{"formula": "IrRhSr2Zn4", "sg": "Amm2, no. 38", "xc": "HISS", "calculated band gap [eV]": 0.00}
{"formula": "C6H6INO", "sg": "P21, no. 4", "case": "at 1 GPa", "xc": "RS-DDH", "calculated band gap [eV]": 5.41}
{"formula": "Gd2AgZn", "sg": "P4/mmm", "xc": "HSE06", "calculated band gap [eV]": 0.00}
{"formula": "TaNbSbO7F", "sg": "Amm2", "xc": "PBEsol", "calculated band gap [eV]": 1.37}
{"formula": "Al2H2FBr3", "sg": "P3m1", "xc": "LDA", "calculated band gap [eV]": 1.17}
{"formula": "RuNi2Cu3", "sg": "Pm", "case": "+2% biaxial strain in the (010) plane, other dimensions held", "xc": "HSEsol", "calculated band gap [eV]": 0.00}
{"formula": "F6MgMnRb2", "sg": "P4/mmm, no. 123", "case": "+1.5% biaxial strain in the (001) plane, other dimensions held", "xc": "DSH", "remark": "not the ground state", "calculated band gap [eV]": 9.26}
{"formula": "Au5NiSb", "sg": "P4/mmm", "xc": "LDA (VWN)", "calculated band gap [eV]": 0.00}
{"formula": "NbPt3", "sg": "P21/m", "xc": "GAM", "calculated band gap [eV]": 0.00}
{"formula": "Cu2InBSe4", "sg": "Ama2", "xc": "HSE06", "calculated band gap [eV]": 0.37}
{"formula": "CoCu3", "sg": "Pm-3m, no. 221", "case": "spins up-up-down-down", "xc": "HSE06", "calculated band gap [eV]": 0.00}
{"formula": "O3-NaO2Sc", "sg": "R-3m, no. 166", "case": "+4.5% shear strain between [0001] and [1-100]", "xc": "r²SCAN", "calculated band gap [eV]": 4.50}
{"formula": "As3In5PSb", "sg": "Imm2, no. 44", "xc": "HSE12s+SOC", "calculated band gap [eV]": 0.23}
{"formula": "CaF6Sn", "sg": "Fm-3m, no. 225", "xc": "LDA", "calculated band gap [eV]": 5.47}
{"formula": "Al2As2Ga3N3", "sg": "C2, no. 5", "case": "-1.5% biaxial strain in the (001) plane", "xc": "HSE12", "calculated band gap [eV]": 2.04}
{"formula": "Co5Mo3", "sg": "P4/mmm, no. 123", "xc": "LAK", "remark": "not the ground state", "calculated band gap [eV]": 0.00}
{"formula": "Bi2S9Si3", "sg": "P63/m, no. 176", "xc": "HSE12", "calculated band gap [eV]": 3.10}
{"formula": "InLuSr2Te4", "sg": "P2/m, no. 10", "xc": "HSE12s", "calculated band gap [eV]": 0.27}
{"formula": "Cs2Li4O6W", "sg": "P-3m1, no. 164", "xc": "DD-PBE0", "calculated band gap [eV]": 5.53}
{"formula": "ordered SnS0.2Te0.8", "sg": "R-3m, no. 166", "xc": "LDA", "calculated band gap [eV]": 0.00}
{"formula": "AgAlMgSe3", "sg": "Cm, no. 8", "xc": "HSE06", "calculated band gap [eV]": 1.85}
{"formula": "YbCo2Ga2", "sg": "I4/mmm", "case": "-3% biaxial strain in the (001) plane", "xc": "HSE06", "calculated band gap [eV]": 0.00}
{"formula": "HfLaP2", "sg": "R-3m, no. 166", "xc": "r²SCAN-L", "calculated band gap [eV]": 0.00}
{"formula": "Ca4MgSr", "sg": "P4/mmm, no. 123", "xc": "HSE06", "calculated band gap [eV]": 0.00}
{"formula": "AsClTe", "sg": "P3m1, no. 156", "xc": "HSE06+D3", "calculated band gap [eV]": 1.78}
{"formula": "B8MnV5", "sg": "C2, no. 5", "case": "-1% biaxial strain in the (100) plane", "xc": "PBEsol", "calculated band gap [eV]": 0.00}
{"formula": "AlBGa4P4Sb2", "sg": "Cm, no. 8", "case": "on the lattice of Ga4AlBAs4Sb2", "xc": "HSEsol", "calculated band gap [eV]": 1.12}
{"formula": "CuF6Y", "sg": "R-3m, no. 166", "xc": "r²SCAN0", "calculated band gap [eV]": 4.38}
{"formula": "HfZrVS6", "sg": "Cm", "case": "spins alternating (001) planes", "xc": "r²SCAN+D3(BJ)", "calculated band gap [eV]": 0.18}
{"formula": "PbZrO3", "sg": "Pbam", "case": "+2% biaxial strain in the (001) plane", "xc": "DD-PBE0", "calculated band gap [eV]": 4.07}
{"formula": "Fe5Ta4Zr", "sg": "P4/mmm, no. 123", "case": "at 6 GPa", "xc": "HSE06", "calculated band gap [eV]": 0.00}
{"formula": "Ca2Te3Zn", "sg": "Immm, no. 71", "xc": "HSE06", "calculated band gap [eV]": 1.36}